We ran r2SCAN + T-matrix and Boltzmann transport on O on C's site in 3C-SiC in F-43m (charge +1, 1 unpaired electron, no free-carrier scattering) (remark: this method missed its lab check on dopants that give free carriers; the defect's scattering is probably a little low; leaves out scattering by the defect's spin or reorientation) and found that its lattice heat conductivity for 1 × 10¹⁷ defects per cubic centimetre at 300 K is 502 W/m·K, its κ_lat(300 K) at a defect concentration of 1×10¹⁸ cm⁻³ is 485 W/m·K, its lattice thermal conductivity at 300 K for a defect concentration of 1 × 10¹⁹ cm⁻³ is 421 W/m·K, its 300 K lattice thermal conductivity at a defect density of 1E20 cm-3 is 270 W/m·K and its lattice thermal conductivity (LTC) with 1 × 10^21 defects/cm^3 at T = 300 K is 109 W/m·K.